Computed values

| Crystal | Space group | Case | Method | Result |
|---|---|---|---|---|
| cubic VNiSi | #216 | - | PET-OMat-S (machine-learned potential) | wavenumber of the lowest-lying optical phonon at the Brillouin zone centre (negative if imaginary) 281.1 cm⁻¹ |
| WTaSe3Te | P3m1 | +1.2% biaxial strain in the (0001) plane | rev-vdW-DF2 | unit cell dimension a 3.475 Å; unit cell dimension c 13.12 Å; density 8.831 g cm⁻³; average nearest-neighbor distance ⟨dNN⟩ 2.618 Å; shortest Se–X distance (X in the first shell) 2.568 Å; longest center-to-vertex distance in the Se coordination polyhedron 2.612 Å |
| trigonal PdCo₂Si₆ | #164 | - | SevenNet-0 (machine-learned potential) | average volume per atom 14 Å³/atom |
| rhombohedral Bi | - | - | DFT (PBE) | electronic DOS in a window of about ±0.4 eV centered on the Fermi energy 0.188 states/eV per atom; structural energy difference relative to the C2/m form -49.60 meV per atom |
| CoCuTe4 | P21/c | - | r2SCAN meta-GGA | electronic DOS in a window of about ±0.4 eV centered on the Fermi energy 0.351 states/eV per atom |
| YZn5 | P6/mmm | - | DFT (PBEsol) | electronic DOS in a window of about ±0.2 eV centered on the Fermi energy 0.315 states/eV per atom |
| NaAgSc2Te2Se2 | P4/mmm | +3.6% shear strain between [110] and [001] | PET-OMat-S (machine-learned potential) | total energy per atom referenced to zero strain 1.732 meV per atom; shear stress τ 0.638 GPa |
| PbSi11 | P3m1 | - | GFN1-xTB (tight binding) | electronic DOS in a window of about ±0.4 eV centered on the Fermi energy 0.194 states/eV per atom; isotropic shear modulus μ (Hill approximation) 32.21 GPa; polycrystalline Young's modulus (Hill) 83.86 GPa; elastic stiffness coefficient c11 116.2 GPa; elastic stiffness coefficient c12 45.08 GPa; elastic stiffness coefficient c13 45.21 GPa |